Q: What does HSEsol give for CaZnSi [P63/mmc]?
A: The average DOS within approximately ±0.2 eV of the Fermi level is 0.154 states/eV per atom.

Q: What does WC give for Au2SnSb [R3m]?
A: The average DOS within approximately ±0.2 eV of the Fermi level is 0.453 states/eV per atom and the Fermi velocity averaged over the Fermi surface is 9.533 10⁵ m/s.

Task: estimate the optPBE-vdW result for LaGa6 [P4/mmm].
Answer: average DOS within approximately ±0.2 eV of the Fermi level 0.246 states/eV per atom

Q: What does DFT (LDA) give for MoCu [P4/mmm]?
A: The average DOS within approximately ±0.2 eV of the Fermi level is 0.669 states/eV per atom and the Fermi velocity averaged over the Fermi surface is 5.978 10⁵ m/s.

Task: estimate the DFT-HSE06 result for vanadium diphosphide [C2/m].
Answer: average DOS within approximately ±0.2 eV of the Fermi level 0.057 states/eV per atom

Q: What does rVV10 give for black phosphorus [Cmce]?
A: The average DOS within approximately ±0.2 eV of the Fermi level is 0.020 states/eV per atom.

Q: What does DFT-PBEsol give for LaAu4In2 [I4/mmm]?
A: The average DOS within approximately ±0.2 eV of the Fermi level is 0.319 states/eV per atom, the polycrystalline shear modulus in the Voigt-Reuss-Hill approximation is 32.47 GPa, the polycrystalline Young's modulus (Hill) is 88.66 GPa, the stiffness matrix element C11 is 185.0 GPa, the stiffness matrix element C12 is 83.27 GPa and the stiffness matrix element C13 is 70.99 GPa.

Q: What does DFT-PBEsol give for ε-NiIn?
A: The average DOS within approximately ±0.2 eV of the Fermi level is 0.515 states/eV per atom, the ħω_p (directional average) is 5.104 eV, the in-plane Drude plasma frequency is 3.009 eV, the ωp ∥ c is 7.750 eV, the bulk resistivity × MFP, directional mean is 12.98 10⁻¹⁶ Ω m² and the basal-plane ρλ is 30.57 10⁻¹⁶ Ω m².

Task: estimate the DFT (LDA) result for TiAl2Si [I4/mmm] (on the lattice of ZrAl2Si).
Answer: average DOS within approximately ±0.2 eV of the Fermi level 0.524 states/eV per atom and Fermi velocity averaged over the Fermi surface 3.744 10⁵ m/s

Q: What does r2SCAN+SOC give for L12 CrPd3 (remark: not the ground state)?
A: The average DOS within approximately ±0.2 eV of the Fermi level is 1.399 states/eV per atom, the largest single-site spin moment (m_max) is 3.459 Bohr magnetons and the largest magnitude of the atomic orbital moment μL is 0.039 Bohr magnetons.

Task: estimate the DFT-HSE06 result for Ti3Si [Cmcm].
Answer: average DOS within approximately ±0.2 eV of the Fermi level 0.606 states/eV per atom

Task: estimate the DFT-r2SCAN result for Ti2MnIr2CuGa2 [P-4m2].
Answer: average DOS within approximately ±0.2 eV of the Fermi level 0.289 states/eV per atom